HSE run on Ca2CdAsBi (space group Cmc21), (100) slab, 6.7 Å film finished: surface energy γ = 0.7 J/m²
PBEsol+D3(BJ) run on Ga3PAs2 (space group Cc), (010) slab, 11.8 Å film finished: EA = 4.2 eV
r²SCAN run on ordered Mg0.5Cd0.25Hg0.25Te (space group I-4) finished: cell parameter a = 6.505 Å, unit-cell edge length c = 13.06 Å
SG4 run on GaNi2La (space group R-3m), Co substitutional on Ni (Co_Ni), 1 in 16 finished: N(E) within ~0.4 eV of E_F = 0.712 states/eV per atom
DFT-LDA run on SnHgAg2Se4 (space group Pmn21), Te substitutional on Ag (Te_Ag), 1 in 8 (remark: doubtful: it includes the strain energy of another functional's geometry) finished: substitution energy = 1.4 eV
DFT-LDA run on Sn4ZrSe10 (space group P-3m1), neutral vacant Se site (Va_Se) (site 4 of 5), 45-atom cell, from the pure elements (remark: doubtful: it includes the strain energy of another functional's geometry) finished: formation energy E_f = 1.2 eV
r²SCAN run on MoSr2O5 (space group C2/m), Pb substitutional on Sr (Pb_Sr) (6-fold site), 1 in 8 finished: substitution energy = 3.5 eV
GGA-PBEsol run on PtCoRuTa (space group Pmmm), Mn substitutional on Co (Mn_Co), 1 in 8 finished: substitution energy = 0.2 eV
GGA-PBEsol run on Al5InSb6 (space group Pm), neutral vacant Sb site (Va_Sb) (site 5 of 6), 24-atom cell, from the pure elements finished: formation energy E_f = 3.3 eV
HSE run on TiS2 (titanium(IV) sulfide) (space group I41/amd), I substitutional on S (I_S), 1 in 16 finished: substitution energy = 0.4 eV
PBEsol+DMFT run on ordered W0.5Mo0.5S2 (space group Cmm2), two-dimensional structure, 3 layers finished: maximum long-time d-shell magnetic moment in the paramagnetic phase = 0.000 μB, max. d-shell μ_inst = 1.720 μB
r2SCAN+rVV10 run on SiBiTe3, Pb substitutional on Bi (Pb_Bi) in a sheet, 1 in 6 (remark: doubtful) finished: vacuum work function = 5.4 eV
GW (G0W0@r2SCAN) run on ordered GeS0.25Se0.75 (space group P21/m), two-dimensional structure, 1 layer finished: theoretical E_g (direct) = 2.283 eV
GGA-PBEsol run on Co5Mn6Ge (space group Cmmm), (010) slab, 12.1 Å film finished: surface energy γ = 2.8 J/m²
GGA-PBEsol run on V2TiBaO8 (space group P-3m1), S substitutional on O (S_O) (1-fold site), 1 in 24 finished: substitution energy = 2.2 eV
HSE run on Al3Au7La2 (space group P2/m), Ga substitutional on Al (Ga_Al) (next to 2 Al and 6 Au), 1 in 6 finished: N(E) within ~0.4 eV of E_F = 0.374 states/eV per atom
r²SCAN run on Al10Ge2O19 (space group Cmc21), P substitutional on O (P_O) (site 15 of 15), 1 in 38 finished: largest single-site spin moment (m_max) = 0.399 μB
MS1 run on Pt5Cu (space group C2/m), (100) surface, 17.4 Å film finished: vacuum work function = 5.8 eV
PET-OMAD-S (machine-learned potential) run on SnInAu2 (space group Pmmn) finished: E_form = -0.2 eV per atom
r2SCAN+D3(BJ)-ATM+SOC run on ordered Cd0.4Zn0.6Te (space group R3m), neutral Cd on the Te site (Cd_Te) (site 3 of 5), 40-atom cell, from the pure elements (remark: doubtful: it includes the strain energy of another functional's geometry) finished: formation energy E_f = 3.3 eV
r²SCAN run on MgZnGeSi2O8 (space group Cm) finished: average bond length from Zn to its 6 closest atoms = 2.113 Å, average bond length from Mg to its 6 closest atoms = 2.083 Å
v2-sregTM run on SnGaCo (space group F-43m), Zn substitutional on Ga (Zn_Ga), 1 in 8 finished: N(E) within ~0.4 eV of E_F = 0.698 states/eV per atom
r²SCAN run on ordered Ba0.5Sr0.5BF5 (space group Imm2) (remark: doubtful: the cell and its end members may not have kept one structure) finished: energy relative to the composition-weighted average of BaBF5 and SrBF5 in their Amm2 forms = 1.906 meV/atom
mBEEF run on SrTeF6 (space group C2/m), (100) slab, 8.9 Å film finished: ionization energy = 7.9 eV